| Compound | Symmetry | System | experiment | Method | Remark | Result |
|---|---|---|---|---|---|---|
| Pd2B | Pnnm | Cd atom occupying a Pd lattice site, 1/16 substitution | - | MACE-MPA-0 (machine-learned potential) | doubtful: it relaxed to a cell whose proportions differ from the given one's by over 8% | substitutional energy 1.37 eV |
| AuMgF5 | P-1 | neutral Mg monovacancy, 28-site supercell | - | PBEsol | doubtful: the moment doesn't fit the electron count, so bands are partly filled on this k-mesh | total magnetic moment per cell 1.333 μB; maximum site-projected spin moment 0.353 μB |
| Al8C3N4 | R-3m | Cu substituting for Al (next to 1 C and 3 N), 1 in 24 | - | r2SCAN | - | length of lattice vector a 3.224 Å; c lattice constant 55.36 Å; mean dopant–neighbour distance over the 4 closest atoms 2.085 Å; change in average atomic volume 0.676 % |
| La5AgPb3 | P63/mcm | - | - | PBEsol | - | cell volume per atom 31.0 Å³/atom |
| Ni4Pd4Rh | - | (100) slab, thickness ≈ 8 Å, indices referred to the ordered cell, Pt substituted for the outermost Ni | - | PBEsol | - | magnetic moment 0.47 Bohr magnetons per atom |
| hexagonal GaYO3 | P6_3cm | Ti atom occupying an Y lattice site (site 1 of 2), 1/6 substitution | - | r2SCAN | doubtful: the run may have ended in a false, metastable or unconverged electronic or spin state | substitutional energy 2.65 eV |
| rock-salt strontium sulfide | Fm-3m | - | formation enthalpy = -110 kcal/mol (298 K) | PBEsol | - | enthalpy of formation -2.20 eV atom⁻¹ |
| Ga5AlAs2Sb4 | Pmm2 | neutral Ga vacancy (site 3 of 5), 24-atom cell, from the pure elements | - | PBEsol | - | E_form 2.27 eV |
| Cd5ZnS4Se2 | P1 | Cl substituting for S (site 1 of 4), 1 in 8 | - | r²SCAN+D3(BJ)-ATM+SOC | doubtful: it includes the strain energy of another functional's geometry | substitutional energy 0.91 eV |
| chromium gallium carbide MAX phase | - | Re atom occupying a Ga lattice site, 1/8 substitution | - | r2SCAN | doubtful | length of lattice vector a 2.910 Å; c lattice constant 12.69 Å; change in average atomic volume 6.880 % |
| PtVHf2(1 1 0) surface | P4/mmm | 6.9 Å thin film | - | r2SCAN | - | near-Fermi-level density of states (DOS, window half-width ≈ 0.2 eV) 0.761 states/eV per atom; spin polarization around the Fermi energy -45.96 %; maximum site-projected spin moment 2.407 μB |
| B4Te3SeS4 | P1 | - | - | LDA | doubtful: the gap is so narrow that the bands may be crossed or inverted | calculated band gap 0.05 eV |
| Hf3Se4Te2 | P3m1 | neutral Se vacancy (site 3 of 4), 36-atom cell, from the pure elements | - | TM | doubtful: it includes the strain energy of another functional's geometry | E_form 4.25 eV |
| TlLi2I2Cl | I-42m | - | - | MACE-MPA-0 (machine-learned potential) | doubtful: the cell and its end members may not have kept one structure | ΔE_mix vs. P-4m2 Li2TlI3 and P-4m2 Li2TlCl3 26.05 meV/atom |
| stannite Cu2CdSnS4 | I-42m | Nb substituting for Cd, 1 in 4 | - | PBEsol | - | optical reflectance for 589 nm light 29.39 %; refractive index at a wavelength of 589 nm 2.809; Im(ñ) at 589 nm 1.185; refractive index at a wavelength of 193 nm 1.972; Im(ñ) at 193 nm 1.861 |
| ZrTiAs2Te2 | Imm2 | (100) surface, 7.2 Å film | - | PBEsol | - | avg. NN distance rNN 2.659 Å; slab thickness d between the centres of the outermost atoms 6.310 Å; shortest nearest-neighbor distance 2.565 Å |